FeNiGa2 (space group P4/mmm), substitutional aluminum on the gallium site, substituted fraction x = 1/16 by r2SCAN meta-GGA => ΔE_sub -0.7 eV
CaSc4Ni5 (space group P4/mmm), (110) surface, 9.0 Å film by HSE06 hybrid DFT => work function Φ 3.3 eV
Mg2Cd2S3Te (space group P3m1), (11-20) facet, thickness t = 10.5 Å by vdW-DF2 => computed VBM–CBM gap 1.3 eV
Sn5Ge6Si5 (space group P3m1) by HSE06 hybrid DFT => electronic density of states near the Fermi level (within about 0.4 eV) 0.085 states/eV per atom
Pd3Ge (space group Pnma), (010) facet, thickness t = 3.9 Å by HSE06 hybrid DFT (remark: doubtful: it includes the strain energy of another functional's geometry) => E_surf 1.5 J/m^2
Y6C2N (space group C2/m), (010) facet, thickness t = 5.3 Å by r²SCAN+SOC => work function Φ 2.9 eV
Zr2IBr5 (space group Amm2), neutral iodine vacancy, 32-atom supercell by r²SCAN+D3(BJ) => mean outward displacement of first-shell atoms from the defect site 0.282 Å, maximum host-atom displacement 0.283 Å
LaO3 (space group Cmcm), (001) surface, 10.4 Å film by r²SCAN+D3(BJ)-ATM => E_surf 0.9 J/m^2
SrCa2ZnO4 (space group Cmcm), substitutional gallium on the zinc site, 16.7% Ga-doped by HSE06 hybrid DFT => computed largest eigenvalue gap in the neighborhood of the Fermi level 4.305 eV, computed energy separation between the highest filled and lowest empty states 0.000 eV
CdZn5O6 (space group C222), substitutional nitrogen on the oxygen site (next to 1 Cd and 3 Zn), substituted fraction x = 1/12 by DD-RSH-CAM => computed largest eigenvalue gap in the neighborhood of the Fermi level 2.515 eV, computed energy separation between the highest filled and lowest empty states 2.515 eV, total magnetic moment per cell 1 μB, maximum atom-resolved spin moment 0.655 μB
TaVO5 (space group Pnma), substitutional chromium on the vanadium site, substituted fraction x = 1/4 by HSE06 hybrid DFT => computed energy separation between the highest filled and lowest empty states 1.907 eV, total magnetic moment per cell 1 μB, maximum atom-resolved spin moment 0.813 μB
Pd5BiAs (space group P4/mmm) by r2SCAN meta-GGA => lattice constant a 4.062 Å, c-axis length 7.232 Å
Ag3Al5 (space group P4/mmm), (110) facet, thickness t = 8.1 Å by DFT (PBEsol) => E_surf 1.1 J/m^2
YZnGeN3 (space group Cc), substitutional gallium on the germanium site, substituted fraction x = 1/6 by HSE06 hybrid DFT => computed largest eigenvalue gap in the neighborhood of the Fermi level 2.468 eV, computed energy separation between the highest filled and lowest empty states 0.831 eV, total magnetic moment per cell 1 μB, maximum atom-resolved spin moment 0.411 μB
Ag2CdSnTeS2Se (space group Cm) by r2SCAN meta-GGA => E_form -0.4 eV per atom
RbEuS2 (space group R-3m), substitutional antimony on the sulfur site, substituted fraction x = 1/14 by HSE06 hybrid DFT => electronic density of states near the Fermi level (within about 0.4 eV) 0.346 states/eV per atom, degree of spin polarisation around EF 100 %, total magnetic moment per cell 47 μB, maximum atom-resolved spin moment 6.859 μB
CuGa2Te4 (space group I-42m), (101) facet, thickness t = 15.5 Å by r²SCAN+D4+SOC => electronic density of states near the Fermi level (within about 0.2 eV) 0.536 states/eV per atom
MgLa2Cu4Si3 (space group C222), substitutional zinc on the silicon site (5-fold site), substituted fraction x = 1/9 by HSE06 hybrid DFT => ΔE_sub 1.0 eV
Sr2NiCuAs2 (space group P-6m2), neutral Cu-on-As antisite (next to 3 Cu), 24-atom cell, from the pure elements by PET-MAD-S 1.6 (machine-learned potential) => defect formation enthalpy ΔHf 3.1 eV
Ir2Si (space group Pnma), substitutional copper on the silicon site, substituted fraction x = 1/8 by HSE06 hybrid DFT (remark: doubtful: it includes the strain energy of another functional's geometry) => ΔE_sub 2.6 eV
Ti3Al7 (space group C2/m) by MACE-MPA-0 (machine-learned potential) => cell volume per atom 16 Å^3/atom
Nb2VCr21 (space group C2/m) by DFT (PBEsol) => polycrystalline longitudinal sound velocity 7.309 km s⁻¹, shear sound speed (polycrystalline) 3.851 km s⁻¹, θD from the mean sound velocity 563.9 K
Pb3Sn3Te5Se (space group C2/m) by MACE-MPA-0 (machine-learned potential) => shear sound speed (polycrystalline) 1.688 km s⁻¹, θD from the mean sound velocity 174.2 K
HfSnS2Se2 (space group C2/m), substitutional indium on the tin site (next to 4 S and 2 Se), substituted fraction x = 1/4 by r²SCAN+D3(BJ) => lattice constant a 25.32 Å, b lattice parameter 3.704 Å, c-axis length 6.419 Å, mean distance between the dopant and its 6 nearest neighbours 2.656 Å, ΔV/V (per-atom volumes) 0.287 %
Ti3FeIr2 (space group P4/mmm), (110) surface, 8.2 Å film by r2SCAN meta-GGA (remark: doubtful) => mean nearest-neighbour distance 2.566 Å, film thickness measured between the outermost atomic centers 6.888 Å, min. internuclear distance 2.491 Å
Zn3SSe2 (space group Cc), (010) facet, thickness t = 17.6 Å by PET-OMat-S (machine-learned potential) => E_surf 0.4 J/m^2
TiTaAlN (space group P-6m2), (11-20) facet, thickness t = 7.5 Å by HSE06 hybrid DFT => computed VBM–CBM gap 0.0 eV
Ta2VO6 (space group P42/mnm), substitutional cobalt on the vanadium site, substituted fraction x = 1/4 by DFT (PBEsol) (remark: not the ground state; doubtful: the moment doesn't fit the electron count, so bands are partly filled on this k-mesh) => total magnetic moment per cell 10.35 μB, maximum atom-resolved spin moment 2.048 μB
MgSc2Ir (space group Fm-3m), (110) surface, 11.7 Å film by r2SCAN meta-GGA => E_surf 1.3 J/m^2
Hf3ZrO8 (space group I-42m), Bi substituting for Zr, 1 in 5 by HSE06 hybrid DFT (remark: doubtful: it includes the strain energy of another functional's geometry) => ΔE_sub 9.1 eV
Co2Cu5 (space group I4/mmm), (101) facet, thickness t = 10.0 Å by DFT (PBEsol) => E_surf 2.2 J/m^2
MgAl2O4 (magnesium aluminate) (space group Cmcm), substitutional tellurium on the aluminum site, substituted fraction x = 1/12 by r2SCAN meta-GGA (remark: doubtful: differences from other cells or methods may come from unequal k-meshes, smearings or other settings) => maximum atom-resolved spin moment 0.181 μB